When monoclinic Al$_2$Hf$_2$C$_3$ (C2/m) is calculated with r2SCAN, the unit cell dimension a is 10.81 angstrom, the unit cell dimension b is 3.235 angstrom, the cell length c is 5.288 angstrom, the crystallographic density D$_x$ is 8.432 g/cm3, the ⟨d$_{NN}$⟩ is 2.078 angstrom and the conventional unit cell angle β is 107.8 °.

We ran vdW-DF2 on monoclinic CF$_4$ (C2/c) and found that its lowest q = 0 optical phonon frequency ν$_{opt}$ (minus sign if imaginary) is 43.88 cm^-1.

We ran rVV10 on orthorhombic IrMnO$_4$ (Pmc2$_1$) and found that its near-Fermi-level density of states (DOS, window half-width ≈ 0.4 eV) is 0.492 states/eV per atom and its maximum site-projected spin moment is 2.621 Bohr magnetons.

We ran MACE-MPA-0 (machine-learned potential) on cubic Cr$_3$As (Pm$\bar{3}$n) and found that its polycrystalline P-wave velocity is 6.696 km/s, its polycrystalline transverse sound velocity is 3.659 km/s and its Debye temperature Θ$_D$ from the average sound velocity is 535.8 K.

When trigonal Zr$_3$TiS$_4$Se$_4$ (P3m1) is calculated with r2SCAN+D3(BJ) (remark: doubtful: the gap is so narrow that the bands may be crossed or inverted), the calculated band gap is 0.1 eV.

We ran PET-MAD-S 1.6 (machine-learned potential) on cubic PdCs$_2$F$_6$ (Fm$\bar{3}$m) and found that its polycrystalline P-wave velocity is 3.045 km/s, its polycrystalline transverse sound velocity is 1.974 km/s and its Debye temperature Θ$_D$ from the average sound velocity is 236.4 K.

When BaIr2Tl5 (Immm) is calculated with MACE-MPA-0 (machine-learned potential), the volume per atom is 27 Å^3/atom.

We ran evGW0@r2SCAN on Sr2SnH8 (C2/m) and found that its calculated band gap is 4.5 eV.